4H-carborundum, pair made of a vanadium dopant on a Si site and a Ge dopant on a Si site, 4H polytype, charge 0, spin 1/2, on the hexagonal site of Si and the quasi-cubic site of Si, about Cs symmetry, nucleus: Si with 4 C at 1.86 to 1.90 Å, 3.15 Å from the atom with the most spin, mean of 2 alike
functional: PBEsol on HSE06 geometries
remark: the isotropic part lacks core polarization
Si-29 contact hyperfine constant: -34.0 MHz
²⁹Si anisotropic hyperfine parameter b (with A∥ = a + 2b): -1.73 MHz

elemental silicon (Si), Cu at an interstitial site, charge 0, spin 1/2, about Td symmetry, nucleus: Si with 4 Si at 2.35 to 2.36 Å, 4.78 Å from the atom with the most spin, mean of 4 alike
functional: r2SCAN on HSE06 geometries
remark: probably depends on the cell's size; the isotropic part lacks core polarization
Si-29 contact hyperfine constant: -65.4 MHz
²⁹Si anisotropic hyperfine parameter b (with A∥ = a + 2b): -2.32 MHz